DFT results

[HSE12s] Zr2CoNiSi2 (C2/m), +1.5% uniaxial strain along [100]: computed electronic band gap = 0.00 eV
[hybrid DFT (HSE06)] Ni3Tl2Se4 (Fmmm), sheared by +1.2% between the [010] and [100] axes: computed electronic band gap = 0.94 eV
[WC] D019 PtCo3, parallel spins: computed electronic band gap = 0.00 eV
[rMS-RPBEl] NbMo3Se8 (P-6m2): computed electronic band gap = 0.00 eV
[hybrid DFT (HSE06)] BaLiSi (P63/mmc), on the lattice of BaZnSi: computed electronic band gap = 0.00 eV
[DFT (r2SCAN)] ordered LaTe0.5S0.5 (R-3m): computed electronic band gap = 0.00 eV
[LAK] ZnPdLa2Sb2O2 (P-4m2), at the lattice parameters of La2PdZnAs2O2: computed electronic band gap = 0.00 eV
[HSE12] Au3PS4 (I-42m): computed electronic band gap = 1.08 eV
[hybrid DFT (HSE06)] ordered Ba0.5Sr0.5Ca2PBi (P4mm), P4mm chemical order, 0% hetero-pairs: computed electronic band gap = 1.49 eV
[hybrid DFT (HSE06)] Ru3Ti4 (R-3), at the lattice parameters of Ti4Co3: computed electronic band gap = 0.00 eV
[rev-vdW-DF2] MoTiNb2Se8 (Pmm2): computed electronic band gap = 0.00 eV
[hybrid DFT (HSE06)] gallium oxide (Ga2O3) (Cmcm), at the lattice parameters of Al2O3: computed electronic band gap = 4.77 eV; vs observed: unstrained Ga2O3 (C2/m): band gap 4.9 eV (direct)